Computed values

a symmetric Σ = 11 [1-10] tilt boundary on the (113) plane of b.c.c. Ta was studied in r²SCAN (remark: not checked against measurements), where its ideal fracture energy referenced to plain, relaxed crystal surfaces equals 4.47 J/m2 and its work of separation of the perfect crystal along the grain boundary planes equals 5.83 J/m2.